At the r2SCAN meta-GGA level, tetragonal LaRhPdSbAs [P4/nmm, No. 129] shows a spectral reflectance R(λ) at 450 nm of 38 %, a spectral reflectance R(λ) at 550 nm of 42 %, a spectral reflectance R(λ) at 633 nm of 40 % and a spectral reflectance R(λ) at 650 nm of 41 %.
At the r²SCAN+rVV10 shifted to the HSE06 gap level, triclinic C₅H₇N₁₁O₆ [P1̄, No. 2] shows an optical absorption edge at 1 μm⁻¹ (direct transitions only) of 3.12 eV, a calculated absorption edge offset above Eg of 0.18 eV, an optical absorption edge at 10 μm⁻¹ (direct transitions only) of 4.51 eV, an α_dir(589 nm) of 0.00 per μm and a limiting efficiency of a 0.5-micrometre-thick solar cell based on the direct absorption spectrum of 3.0 %.
At the r2SCAN meta-GGA level, orthorhombic Ba₂Pd₃Si₅ (barium palladium silicide) [Ibam, No. 72] shows an interband imaginary permittivity ε″ at 3 eV of 9.0 and an interband imaginary permittivity ε″ at 5 eV of 7.1.
According to r2SCAN meta-GGA, rhombohedral Sc₃Ni₇Al₂ intermetallic [R3̄m, No. 166] has a shear modulus μ of 76.2 GPa, a Young's modulus (Y) of 196 GPa, a ν of 0.29, a volumetric mass density of 6.11 g cm⁻³, a bulk modulus of elasticity of 152 GPa and an AU of 0.25.